Task: estimate the r2SCAN result for tetragonal NbNi₁₄W (P4/mmm, #123).
Answer: number of electrons in occupied 4d states per Nb atom 4.4, Nb 4d-band center vs. E_F (occupied states) -3.67 eV, number of electrons in occupied 5d states per W atom 5.0, W 5d-band center vs. E_F (occupied states) -3.85 eV, number of electrons in occupied 3d states per Ni atom 8.8 and Ni 3d-band center vs. E_F (occupied states) -2.18 eV

Task: estimate the r2SCAN result for Nb3W2Mo3 (Immm).
Answer: density of states at the Fermi level with spin-orbit coupling 0.44 per eV per atom